Crystal  Case  Functional  Remark  Transition level above valence band of 4H-SiC (+2/+1) [eV]  Transition level above valence band of 4H-SiC (+1/0) [eV]
O vacancy near the interface of SiO2 on the polar faces of 4H-SiC  depth 3.4 Å in a-SiO2 from interface 1, on Si-face 4H-SiC (0001), site with 2 Si bonds  HISS  one site in one model; a metastable level in HSE06; the same calculation in HSE06 missed its lab check  1.49  1.11